DFT results

HSE06-D3(BJ)//r2SCAN+rVV10 run on methylated amorphous SiO₂ with 2.8 × 10¹⁴ Si-CH₃/cm² and 1.4 × 10¹⁴ OH/cm² (SiOCH model), reaction O-H* + SiMe3(OMe) → O-SiMe3* + MeOH (SiMe3(OMe) = methoxytrimethylsilane), 1.45 nm² of surface per supercell (remark: r2SCAN+rVV10 missed its lab check on barriers; one patch of a glass that a learned potential made; the slab may have a lower form) finished: ΔE‡ (from the adsorbed state) = 1.47 eV, transition-state energy relative to the separated reactants = 0.50 eV
ωB97M-V//ωB97X-D3(BJ) run on gaseous Ti(C5Me5)(OMe)3, name: trimethoxo(pentamethylcyclopentadienyl)titanium finished: C 2p contribution to the orbital from which the electron is removed in vertical ionisation = 72 %, Ti 3d contribution to the orbital from which the electron is removed in vertical ionisation = 10 %, H 1s contribution to the orbital from which the electron is removed in vertical ionisation = 9 %, O 2p contribution to the orbital from which the electron is removed in vertical ionisation = 8 %, root-mean-square orbital radius r_rms of the electron removed by vertical ionization = 2.1 Å
HSE06-D3//r2SCAN+rVV10 run on SiMe3(NEt2) adsorbed on amorphous Si3N4 with 4.3 NH2 and 4.3 NH per nm², coverage 0.86 per nm², intact (remark: not checked against measurements; one small patch, and a learned potential made the glass; the surface is metastable, as it has a lower form) finished: adsorption energy, defined as E(adsorbate/surface) − E(surface) − E(free adsorbate) = -0.87 eV
PBE0-D3(BJ)//ωB97X-D3(BJ) run on gaseous AlMeEt, name: ethyl(methyl)aluminium finished: AIE = 6.14 eV
r2SCAN+rVV10 run on HfO₂:(La,Mo) in the polar Pca2₁ phase, on 12.5% and 6.25% of cation sites respectively, cell relaxed to zero stress, single Hf₂₆La₄Mo₂O₆₄ SQS, lowest-energy polarization inversion path found with no imposed uniformity, 32 f.u. finished: average volume per cation in the transition-state structure = 34.95 Å^3, calculated band gap Eg (at the transition state) = 2.30 eV
transition-state theory on r2SCAN+rVV10 run on amorphous InGaZnO₄ with an unpassivated surface, etch step *Zn + *OH + HF(g) → *Zn-F + H2O(g) (HF turning OH into H2O, with its F going to Zn; once the site has reacted with 1 HF), periodic surface cell, 1.16 nm² in area (remark: not checked against measurements; a barrierless path may exist; one patch of a glass that a learned potential made; the products lie above the transition state; the saddle may be that of another motion) finished: log10 of the rate of passing over the activation barrier in s⁻¹ per available site, gas reactant at 1 Torr, 25 °C = 3.9, log10 of the rate of passing over the activation barrier in s⁻¹ per available site, gas reactant at 1 Torr, 250 °C = 3.2, log10 of the rate of passing over the activation barrier in s⁻¹ per available site, gas reactant at 1 Torr, 600 °C = 2.9, common logarithm of the elementary-step rate constant in s⁻¹ at 25 °C, referenced to an intermediate = 7.1, common logarithm of the elementary-step rate constant in s⁻¹ at 250 °C, referenced to an intermediate = 9.4, common logarithm of the elementary-step rate constant in s⁻¹ at 600 °C, referenced to an intermediate = 10.7
HSE06 on r2SCAN geometries run on a-In-Zn-O (cation ratio In:Zn = 1:1), In atom (bonded to 6 O; 3.18 Å from the defect) at interstitial H (charge -1; as H on metal; nearest metals In at 1.8 Å, Zn at 2.3 Å, Zn at 2.6 Å, Zn at 2.7 Å and In at 3.2 Å) (remark: such values missed their lab check, which had only other elements; a learned potential made the glass; usually not the lowest form at this charge) finished: ¹¹⁵In quadrupolar coupling constant C_Q = -124 MHz
ωB97M-V without VV10//ωB97X-D3(BJ) run on gaseous In(NMe2)3, name: tris(dimethylamido)indium finished: dipole moment μ = 0.33 D
r2SCAN on r2SCAN+rVV10 geometries run on amorphous SiBCN containing 8 atomic percent hydrogen (modeled as Si₂₈B₂₄N₅₄C₈H₁₀), one H2 molecule, most stable location in one simulation box, center-to-nearest-atom distance in undisturbed glass: 2.31 Å, shortest H···H contact: 2.31 Å (remark: not checked against measurements; the glass is a bond-switching model; for the intact gas, which may also react with the glass) finished: E(host + dissolved gas) − E(host) − E(free gas) = -0.06 eV
ωB97M-V//PBE0-D3(BJ) run on gas-phase reaction AgCp → Ag + Cp (remark: not checked against measurements) finished: bond strength as the dissociation enthalpy at T = 298 K = 152.2 kJ mol⁻¹, reaction free energy at 298 K and 1 bar = 115 kJ mol⁻¹, reaction free energy at 500 K and 1 bar = 89 kJ mol⁻¹, reaction free energy at 700 K and 1 bar = 63 kJ mol⁻¹
RPBE on r2SCAN geometries run on rhodium interstitial in amorphous Ti₃₈B₂₅N₃₇, starting positions at the largest voids, after relaxation, mean over sites (remark: not checked against measurements; a learned potential made the glass) finished: formation energy with μ_Rh = E(bulk Rh) = 0.24 eV
DFT (PBEsol) run on monoclinic P21/c ZrO₂ with 6.25% cation-site Sc doping and 1.56% of O sites vacant for charge compensation, epitaxially strained to the (001) plane of the polar phase at -1% biaxial strain, in its own lowest-energy orientation, single Zr₃₀Sc₂O₆₃ SQS (remark: not checked against measurements) finished: energy referenced to the polar Pca21 film = -41.9 meV per formula unit